Calculated properties

Formula & Space group & Case & Theory & Remark & Result \\
\hline
Ag2Cu7 & P-31m & +4.5% shear strain between [0001] and [1-100] & MACE-MPA-0 (machine-learned potential) & - & E(ε) − E(0) 3.093 meV/atom; shearing stress 1.633 GPa \\
Mg5Zr4 & I4/mmm & -2% biaxial strain in the (110) plane & EAM (force field) & - & E(ε) − E(0) 5.379 meV/atom; half-trace of the in-plane stress tensor (compression negative) -2.073 GPa \\
Sn3TiS8 & R-3m & -2% biaxial strain in the (11-20) plane & MACE-MPA-0 (machine-learned potential) & - & E(ε) − E(0) 5.916 meV/atom; half-trace of the in-plane stress tensor (compression negative) -2.124 GPa \\
AgYBaSe3 & Cmcm & -1% biaxial strain in the (001) plane & r2SCAN & - & E(ε) − E(0) 1.911 meV/atom; half-trace of the in-plane stress tensor (compression negative) -1.084 GPa \\
CeSi (cerium monosilicide) & Pnma & +1.6% uniaxial strain along [010] & SevenNet-l3i5 (machine-learned potential) & - & E(ε) − E(0) 1.070 meV/atom; applied uniaxial stress (σ > 0 for tension) 0.924 GPa \\
rock-salt cadmium oxide & - & +1.5% uniaxial strain along [001] & PBEsol & - & E(ε) − E(0) 1.086 meV/atom; applied uniaxial stress (σ > 0 for tension) 1.996 GPa \\
orthorhombic tridymite (silica) & C2221 & +2% uniaxial strain along [100], other dimensions held & PET-OMat-S (machine-learned potential) & - & E(ε) − E(0) 1.427 meV/atom; applied uniaxial stress (σ > 0 for tension) 1.441 GPa \\
FeSbO4 (iron antimonate) & I41md & -2.4% biaxial strain in the (001) plane & PET-OMat-S (machine-learned potential) & - & E(ε) − E(0) 12.61 meV/atom; half-trace of the in-plane stress tensor (compression negative) -7.632 GPa \\
ordered Ga0.25Al0.75Sb0.25As0.75 & P3m1 & +1.2% biaxial strain in the (0001) plane & PBEsol & - & E(ε) − E(0) 2.982 meV/atom; half-trace of the in-plane stress tensor (compression negative) 1.647 GPa \\
GaCd2AgSe4 & Cm & +2% biaxial strain in the (010) plane & SevenNet-0+D3(BJ) (machine-learned potential) & - & E(ε) − E(0) 3.820 meV/atom; half-trace of the in-plane stress tensor (compression negative) 1.168 GPa \\
ordered La2PtPdAs1.5P0.5 & C2 & -1% biaxial strain in the (001) plane & PBEsol & doubtful & E(ε) − E(0) 3.916 meV/atom \\
InGa2PAs2 & P3m1 & +3% biaxial strain in the (0001) plane, other dimensions held & r2SCAN & - & E(ε) − E(0) 20.77 meV/atom; half-trace of the in-plane stress tensor (compression negative) 4.456 GPa \\